Simulation summary

We ran r2SCAN+rVV10 on Me2NSiH3 on a clean Ir(111) surface (coverage 0.98 per nm², reacted: split into SiC2H6N (on Ir) and 3 × H (on Ir), 3 Si-H bonds opened) and found that its nonlocal dispersion term of the adsorption energy is -0.49 eV.
When H₂ adsorbate on the unpassivated Ta-terminated θ-TaN(0001) surface (coverage 1.12 per nm², reacted: split into 2 × H (on Ta), 1 H-H bond opened) is calculated with r2SCAN+rVV10 (remark: the surface is metastable, as it has a lower form), the nonlocal dispersion term of the adsorption energy is -0.07 eV.
We ran r2SCAN+rVV10 on PH3 adsorbed on bare rutile SnO2(110) (coverage 0.78 per nm², intact) (remark: electrons probably enter the slab's conduction band, so it's sensitive to the cell and method; a lower structure may have been missed) and found that its nonlocal dispersion term of the adsorption energy is -0.19 eV, its zero-point energy change on adsorption is 0.18 eV and its highest harmonic wavenumber of the adsorbate is 2530 cm-1.
When atomic H adsorbed on Si(100)-(2×1), with one NH2 and one H on each dimer, and every NH2 on the same side of the row (coverage of 0.85 nm⁻²) is calculated with r2SCAN+rVV10 (remark: a self-trapped state could be lower; the gap nearly closes, so it's sensitive to the cell and method), the nonlocal dispersion term of the adsorption energy is -0.06 eV, the zero-point energy change on adsorption is 0.34 eV and the highest harmonic wavenumber of the adsorbate is 3369 cm-1.
We ran r2SCAN+rVV10 on atomic Br adsorbed on β-Si3N4(0001) with 6.0 NH2 and 6.0 NH per nm² (coverage 0.67 per nm²) (remark: a self-trapped state could be lower; the gap nearly closes, so it's sensitive to the cell and method) and found that its nonlocal dispersion term of the adsorption energy is -0.14 eV and its zero-point energy change on adsorption is 0.01 eV.
When OH on 4H-SiC(0001) terminated by one H atom per surface Si atom (undissociated, 1.02 molecules/nm²) is calculated with r2SCAN+rVV10 (remark: a self-trapped state could be lower; the gap nearly closes, so it's sensitive to the cell and method; at best metastable, as a reacted form is lower in r2SCAN+rVV10), the nonlocal dispersion term of the adsorption energy is -0.13 eV, the zero-point energy change on adsorption is 0.16 eV and the highest harmonic wavenumber of the adsorbate is 3770 cm-1.
When GeH₄ adsorbed on the clean Ru(0001) surface (coverage 0.99 per nm², reacted: split into GeH (on Ru) and 3 × H (on Ru), 3 Ge-H bonds opened) is calculated with r2SCAN+rVV10, the nonlocal dispersion term of the adsorption energy is -0.37 eV.
When F₂ on clean RuAl(110) (coverage 1.00 per nm², reacted: split into 2 × F (on Al and Ru), 1 F-F bond opened) is calculated with r2SCAN+rVV10, the nonlocal dispersion term of the adsorption energy is -0.14 eV.
We ran r2SCAN+rVV10 on HCl adsorbed on bare rutile TiO2(110) (coverage 0.87 per nm², reacted: split into Cl (on Ti) and H (on O), 1 Cl-H bond opened) and found that its nonlocal dispersion term of the adsorption energy is -0.19 eV.
We ran r2SCAN+rVV10 on InMe3 on the adsorbate-free Rh(111) surface (coverage 1.01 per nm², reacted: split into InCH3 (on Rh) and 2 × CH3 (on Rh), 2 In-C bonds opened) and found that its nonlocal dispersion term of the adsorption energy is -0.73 eV.
We ran r2SCAN+rVV10 on atomic H adsorbed on fluorinated wurtzite ZnO(0001), with 5.6 bridging F per nm² (coverage of 0.92 nm⁻²) (remark: a self-trapped state could be lower; the gap nearly closes, so it's sensitive to the cell and method; the slab has an unscreened polarization field; a bond of the surface opens) and found that its nonlocal dispersion term of the adsorption energy is -0.03 eV, its zero-point energy change on adsorption is 0.24 eV and its highest harmonic wavenumber of the adsorbate is 1427 cm-1.
We ran r2SCAN+rVV10 on HCl/AlN(101̄0)-(OH,H) with one OH on every top Al and one H on every top N (coverage 1.08 per nm², reacted: split into Cl (unbound) and H (on O), 1 Cl-H bond opened) (remark: the surface is metastable, as it has a lower form) and found that its nonlocal dispersion term of the adsorption energy is -0.16 eV.